First-principles data

When Sn2GeSe3 (P3m1) is calculated with PET-OMAD-S (machine-learned potential), the shear modulus (Hill average) is 13.41 GPa, the Young's modulus (Hill average) is 36.43 GPa, the elastic constant C11 is 83.22 GPa, the elastic constant C12 is 24.98 GPa, the elastic constant C13 is 35.42 GPa and the elastic constant C33 is 43.32 GPa.
When LaNiCuSi2 (P4/nmm) is calculated with PET-OMat-S (machine-learned potential), the shear modulus (Hill average) is 63.86 GPa, the Young's modulus (Hill average) is 161.2 GPa, the elastic constant C11 is 197.7 GPa, the elastic constant C12 is 55.02 GPa, the elastic constant C13 is 84.58 GPa and the elastic constant C33 is 175.0 GPa.
When La3NiIn3Ge2 (P-62m) is calculated with MACE-MPA-0 (machine-learned potential), the shear modulus (Hill average) is 32.12 GPa, the Young's modulus (Hill average) is 82.16 GPa, the elastic constant C11 is 91.16 GPa, the elastic constant C12 is 45.28 GPa, the elastic constant C13 is 43.92 GPa and the elastic constant C33 is 110.8 GPa.
We ran PBEsol on InAlTe3 (Cc) and found that its shear modulus (Hill average) is 14.13 GPa, its Young's modulus (Hill average) is 35.29 GPa, its Poisson's ratio (Hill average) is 0.248, its longitudinal speed of sound in a polycrystal is 2.833 km/s and its transverse speed of sound in a polycrystal is 1.639 km/s.
When Ta4C2SbAs (P-6m2) is calculated with SevenNet-0 (machine-learned potential), the shear modulus (Hill average) is 48.63 GPa, the Young's modulus (Hill average) is 133.9 GPa, the elastic constant C11 is 262.7 GPa, the elastic constant C12 is 163.6 GPa, the elastic constant C13 is 138.9 GPa and the elastic constant C33 is 235.0 GPa.
When LiAgCuTaTe4 (P222) is calculated with PBEsol, the shear modulus (Hill average) is 7.92 GPa, the Young's modulus (Hill average) is 20.61 GPa, the highest zone-centre vibration of the computed cell is 369.0 cm⁻¹, the energy of mixing from Ag2CuTaTe4 and Li2CuTaTe4 in the P-42m structure is -2.370 meV/atom, the Poisson's ratio (Hill average) is 0.301 and the longitudinal speed of sound in a polycrystal is 2.142 km/s.
We ran r2SCAN on W2Fe3Si (P63/mmc) (remark: doubtful) and found that its shear modulus (Hill average) is 135.9 GPa, its Young's modulus (Hill average) is 342.7 GPa, its elastic constant C11 is 443.6 GPa, its elastic constant C12 is 153.4 GPa, its elastic constant C13 is 133.2 GPa and its elastic constant C33 is 419.2 GPa.
When ordered ScTe0.5S0.5 (R3m) is calculated with PET-OMAD-S (machine-learned potential), the shear modulus (Hill average) is 54.51 GPa, the Young's modulus (Hill average) is 134.3 GPa, the elastic constant C11 is 143.6 GPa, the elastic constant C12 is 39.08 GPa, the elastic constant C13 is 58.20 GPa and the elastic constant C33 is 159.2 GPa.
We ran r2SCAN on CsCaHF2 (P4/mmm) and found that its shear modulus (Hill average) is 27.56 GPa, its Young's modulus (Hill average) is 68.00 GPa, its elastic constant C11 is 104.7 GPa, its elastic constant C12 is 26.78 GPa, its elastic constant C13 is 18.19 GPa and its elastic constant C33 is 61.65 GPa.
When Cs2Ga3 (I4/mmm) is calculated with PBEsol, the shear modulus (Hill average) is 16.01 GPa, the Young's modulus (Hill average) is 38.02 GPa, the elastic constant C11 is 53.26 GPa, the elastic constant C12 is -1.45 GPa, the elastic constant C13 is 13.24 GPa and the elastic constant C33 is 28.03 GPa.
When Mn4Fe3CoAl4 (I4mm) is calculated with MACE-MPA-0 (machine-learned potential), the shear modulus (Hill average) is 89.73 GPa, the Young's modulus (Hill average) is 219.5 GPa, the highest zone-centre vibration of the computed cell is 313.8 cm⁻¹, the energy of mixing from MnFeAl and MnCoAl in the P4/nmm structure is -6.545 meV/atom, the Poisson's ratio (Hill average) is 0.223 and the longitudinal speed of sound in a polycrystal is 6.253 km/s.
We ran PBEsol on Ti4Pt3NiGe4 (P-4m2) and found that its shear modulus (Hill average) is 68.72 GPa, its Young's modulus (Hill average) is 181.0 GPa, its elastic constant C11 is 260.9 GPa and its elastic constant C12 is 92.29 GPa.
When Fe4Co5Al3 (Imm2) is calculated with PET-OMat-S (machine-learned potential), the shear modulus (Hill average) is 102.3 GPa, the Young's modulus (Hill average) is 262.5 GPa, the highest zone-centre vibration of the computed cell is 364.8 cm⁻¹, the energy of mixing from Fe3Al and Co3Al in the Fm-3m structure is -125.1 meV/atom, the Poisson's ratio (Hill average) is 0.283 and the longitudinal speed of sound in a polycrystal is 6.852 km/s.
When Ti4NbMo3Fe4 (P2/m) is calculated with MACE-MPA-0 (machine-learned potential), the shear modulus (Hill average) is 52.06 GPa, the Young's modulus (Hill average) is 141.0 GPa, the highest zone-centre vibration of the computed cell is 320.8 cm⁻¹, the Poisson's ratio (Hill average) is 0.354, the longitudinal speed of sound in a polycrystal is 5.601 km/s and the transverse speed of sound in a polycrystal is 2.664 km/s.
We ran PBEsol on Li2TlAsS4 (I-42m) and found that its shear modulus (Hill average) is 14.19 GPa, its Young's modulus (Hill average) is 36.90 GPa, its elastic constant C11 is 60.70 GPa, its elastic constant C12 is 33.09 GPa and its elastic constant C13 is 19.07 GPa.
We ran PET-MAD-S 1.6 (machine-learned potential) on SnPb4Se5S (C2/m) and found that its shear modulus (Hill average) is 18.45 GPa, its Young's modulus (Hill average) is 46.86 GPa, its highest zone-centre vibration of the computed cell is 192.4 cm⁻¹, its Poisson's ratio (Hill average) is 0.270, its longitudinal speed of sound in a polycrystal is 2.864 km/s and its transverse speed of sound in a polycrystal is 1.608 km/s.
When Li2TlMnBr6 (P-1) is calculated with PBEsol, the shear modulus (Hill average) is 7.72 GPa, the Young's modulus (Hill average) is 19.70 GPa, the largest spin moment on one atom is 3.715 μB, the Poisson's ratio (Hill average) is 0.276, the longitudinal speed of sound in a polycrystal is 2.376 km/s and the transverse speed of sound in a polycrystal is 1.322 km/s.
We ran PET-MAD-S 1.6 (machine-learned potential) on Ga2In8AsP3Sb6 (Pm) and found that its shear modulus (Hill average) is 23.91 GPa, its Young's modulus (Hill average) is 61.85 GPa, its highest zone-centre vibration of the computed cell is 309.1 cm⁻¹, its energy of mixing from GaIn4As2Sb3 and GaIn4P2Sb3 in the R3m structure is 0.117 meV/atom, its Poisson's ratio (Hill average) is 0.293 and its Vickers hardness (empirical estimate) is 3.610 GPa.
When MgScCu2 (Fm-3m) is calculated with PET-OMat-S (machine-learned potential), the shear modulus (Hill average) is 33.12 GPa, the Young's modulus (Hill average) is 87.15 GPa, the elastic constant C11 is 104.3 GPa, the elastic constant C12 is 66.03 GPa, the elastic constant C44 is 47.82 GPa and the Poisson's ratio (Hill average) is 0.316.
When AcLaTl2TeSe3 (Pm) is calculated with SevenNet-l3i5 (machine-learned potential), the shear modulus (Hill average) is 12.50 GPa, the Young's modulus (Hill average) is 32.38 GPa, the highest zone-centre vibration of the computed cell is 128.8 cm⁻¹, the energy of mixing from AcLaTl2Se4 and AcLaTl2Te4 in the P2/m structure is -1.686 meV/atom, the Poisson's ratio (Hill average) is 0.295 and the longitudinal speed of sound in a polycrystal is 2.554 km/s.
When Co2CuAgAl4 (C222) is calculated with MACE-MPA-0 (machine-learned potential), the shear modulus (Hill average) is 62.18 GPa, the Young's modulus (Hill average) is 163.5 GPa, the highest zone-centre vibration of the computed cell is 439.9 cm⁻¹, the energy of mixing from CoCuAl2 and CoAgAl2 in the Cmme structure is 10.18 meV/atom, the Poisson's ratio (Hill average) is 0.314 and the longitudinal speed of sound in a polycrystal is 6.059 km/s.
When FePd5 (Cmmm) is calculated with MEAM (force field), the shear modulus (Hill average) is 47.12 GPa, the Young's modulus (Hill average) is 130.1 GPa, the Poisson's ratio (Hill average) is 0.380, the longitudinal speed of sound in a polycrystal is 4.648 km/s, the transverse speed of sound in a polycrystal is 2.043 km/s and the elastic Debye temperature is 282.1 K.
We ran MACE-MPA-0 (machine-learned potential) on ordered AlAs0.25Sb0.75 (I-42m) and found that its shear modulus (Hill average) is 26.66 GPa, its Young's modulus (Hill average) is 68.95 GPa, its elastic constant C11 is 79.36 GPa, its elastic constant C12 is 43.09 GPa, its elastic constant C13 is 43.70 GPa and its elastic constant C33 is 80.67 GPa.
We ran MACE-MPA-0 (machine-learned potential) on Zr3NO (R-3) and found that its shear modulus (Hill average) is 84.80 GPa, its Young's modulus (Hill average) is 221.2 GPa, its elastic constant C11 is 304.9 GPa, its elastic constant C12 is 126.3 GPa, its elastic constant C13 is 135.3 GPa and its elastic constant C33 is 290.9 GPa.
We ran MEAM (force field) on Pd5Ni7 (C2/m) and found that its shear modulus (Hill average) is 66.03 GPa, its Young's modulus (Hill average) is 177.2 GPa, its Poisson's ratio (Hill average) is 0.342, its longitudinal speed of sound in a polycrystal is 5.191 km/s, its transverse speed of sound in a polycrystal is 2.544 km/s and its elastic Debye temperature is 363.8 K.
When Ga2Se2Te (I41md) is calculated with SG4, the shear modulus (Hill average) is 16.13 GPa, the Young's modulus (Hill average) is 39.00 GPa, the elastic constant C11 is 51.61 GPa, the elastic constant C12 is 12.16 GPa, the elastic constant C13 is 9.08 GPa and the elastic constant C33 is 39.32 GPa.
When La3Pd (Cmcm) is calculated with PET-OMat-S (machine-learned potential), the shear modulus (Hill average) is 14.96 GPa, the Young's modulus (Hill average) is 38.63 GPa, the Poisson's ratio (Hill average) is 0.291, the longitudinal speed of sound in a polycrystal is 2.720 km/s, the transverse speed of sound in a polycrystal is 1.477 km/s and the elastic Debye temperature is 155.1 K.
When Ag2Zn2AlGaSe6 (P1) is calculated with HSE06, the shear modulus (Hill average) is 22.43 GPa, the Young's modulus (Hill average) is 59.50 GPa, the energy of mixing from AgZnGaSe3 and AgZnAlSe3 in the Cm structure is 0.258 meV/atom, the Poisson's ratio (Hill average) is 0.326, the longitudinal speed of sound in a polycrystal is 4.088 km/s and the transverse speed of sound in a polycrystal is 2.077 km/s.
We ran SevenNet-l3i5 (machine-learned potential) on La2Ir3Ni (R-3m) and found that its shear modulus (Hill average) is 41.89 GPa, its Young's modulus (Hill average) is 114.9 GPa, its elastic constant C11 is 219.0 GPa, its elastic constant C12 is 129.2 GPa, its elastic constant C13 is 109.0 GPa and its elastic constant C33 is 212.9 GPa.
We ran N12 on Zr2Au2AlGa (P-4m2) and found that its shear modulus (Hill average) is 49.78 GPa, its Young's modulus (Hill average) is 131.8 GPa, its energy of mixing from ZrAuGa and ZrAuAl in the F-43m structure is 0.168 meV/atom, its Poisson's ratio (Hill average) is 0.323, its longitudinal speed of sound in a polycrystal is 4.545 km/s and its transverse speed of sound in a polycrystal is 2.323 km/s.
We ran PET-OMAD-S (machine-learned potential) on Sr2HgP2 (Cmc21) and found that its shear modulus (Hill average) is 27.71 GPa, its Young's modulus (Hill average) is 69.04 GPa and its Poisson's ratio (Hill average) is 0.246.
When Mg2YCu9 (R-3m) is calculated with PET-OMat-S (machine-learned potential), the shear modulus (Hill average) is 39.43 GPa, the Young's modulus (Hill average) is 104.5 GPa, the elastic constant C11 is 149.4 GPa, the elastic constant C12 is 73.00 GPa, the elastic constant C13 is 70.88 GPa and the elastic constant C33 is 167.3 GPa.